Computed values

With HSE03+SOC, we obtain for MgSc₂Cu (#123) a calculated energy band gap of 0.00 eV.